- diamond cubic silicon [Fd3̄m], complex of Cu in an interstitial position and a substitutional Sn impurity, charge 0, spin 1/2, about C2v symmetry, nucleus: Si with 4 Si at 2.35 to 2.36 Å, 4.8 Å from the atom with the most spin, mean of 2 alike: DD-PBE0 on HSE06 geometries (remark: probably depends on the cell's size) site spin magnetisation (Voronoi-cell integration) 0.030 electrons